{"formula": "Ba8Ge19WSi12O72", "sg": "Pm", "xc": "r²SCAN", "formation energy [eV/atom]": -2.45}
{"formula": "LaMn2AsN (112) surface", "sg": "Cmcm", "xc": "r²SCAN", "remark": "on (112), nearest to Mn", "energy of NH3's fragments side by side in r2SCAN [eV]": -1.47}
{"formula": "Ba2Pd3PtTl2In2 (11-2) surface", "sg": "Pm", "xc": "r²SCAN", "remark": "on the second side of (11−2), C next to Pt, O to Ba, In and Pd", "energy of CO2's fragments side by side in r2SCAN [eV]": -0.47}
{"formula": "Ti19N20", "sg": "Cmmm", "xc": "r²SCAN", "bulk modulus [GPa]": 277}
{"formula": "Ti6Ru2C5", "sg": "R-3m", "xc": "r²SCAN", "volume [Å³/atom]": 11.2}
{"formula": "HgNb2S4 (0001) surface", "sg": "R-3m", "xc": "r²SCAN+rVV10", "surface energy [J/m2]": 0.21}
{"formula": "Li2Zn3Sn2S8", "sg": "P-4", "case": "start: r²SCAN", "xc": "GW (G₀W₀@r²SCAN)", "calculated band gap [eV]": 3.26}
{"formula": "Bi4TeS5", "sg": "P2/m", "xc": "HSE", "calculated band gap [eV]": 1.35}
{"formula": "Ba2O", "sg": "Ibam", "xc": "r²SCAN+rVV10", "volume [Å³/atom]": 48.4}
{"formula": "Ti2TaO5N (101) surface", "sg": "I41md", "xc": "r²SCAN", "surface energy [J/m2]": 0.93}
{"formula": "MgV2O6", "sg": "C2/m", "xc": "r²SCAN", "magnetic moment [μB/atom]": 0.00}
{"formula": "Na2O2", "sg": "Cmce", "case": "(221) surface", "xc": "GGA-PBEsol", "surface energy [J/m2]": 0.49}
{"formula": "Sc2IF5", "sg": "P4/mbm", "xc": "DD-RSH-CAM with spin-orbit coupling", "calculated band gap [eV]": 6.40}
{"formula": "Ta2Co2GeSi", "sg": "I-42d", "xc": "r²SCAN", "density [g/cm³]": 10.82, "energy above competing phases [meV/atom]": 30, "cohesive energy [eV/atom]": 6.20}
{"formula": "BiPtO", "sg": "P4/nmm", "xc": "r²SCAN+rVV10", "magnetic moment [μB/atom]": 0.00}
{"formula": "Sr3SbBr3 (100) surface", "sg": "Pm-3m", "xc": "r²SCAN", "surface energy [J/m2]": 0.29}